sphalerite ZnTe, iridium-on-zinc substitution; r2SCAN+rVV10 (remark: the spin is unsure); unpaired electrons (charge +2): 1; unpaired electrons (charge -1): 2; unpaired electrons (charge -2): 1; local moment on the Ir atom (charge +2, in its PAW sphere): 0.51 μB; local moment on the Ir atom (charge -1, in its PAW sphere): 1.12 μB; local moment on the Ir atom (charge -2, in its PAW sphere): 0.59 μB
B1 PbS, germanium-on-sulfur substitution; r2SCAN+rVV10 (remark: a lower state may be missing); unpaired electrons (charge -1): 1; unpaired electrons (charge -2): 0.0; local moment on the Ge atom (charge -1, in its PAW sphere): 0.14 μB
AlSb (space group F-43m), Cd on Al's site; r2SCAN+rVV10; unpaired electrons (charge 0): 1; unpaired electrons (charge -1): 0.0
cubic SrTiO3 (space group #221), cobalt-on-strontium substitution; DFT (r2SCAN); unpaired electrons (charge +3): 2; unpaired electrons (charge 0): 3; unpaired electrons (charge -1): 2; local moment on the Co atom (charge +3, in its PAW sphere): 1.31 μB; local moment on the Co atom (charge 0, in its PAW sphere): 2.63 μB; local moment on the Co atom (charge -1, in its PAW sphere): 2.08 μB